With r²SCAN+rVV10, we obtain for Sn(NMe2)4 adsorbed on bare amorphous InGaZnO4 (undissociated, 0.86 molecules/nm²) (remark: not checked against measurements; one small patch, and a learned potential made the glass) an adsorption energy (negative if bound) of -4.03 eV.
Calculations on the nearest metal to an H on metal at interstitial H (charge -1) in amorphous indium-gallium oxide (3:1 In:Ga) with LAK ΔSCF on r²SCAN geometries (remark: not checked against measurements; a learned potential made the glass; some sites aren't minima in HSE06; some sites include a lasting rearrangement of the glass; most sites probably have a lower form) yield a scatter (1σ) of the core-level In 3d binding-energy shift (over 13 sites where that is In) of 0.24 eV.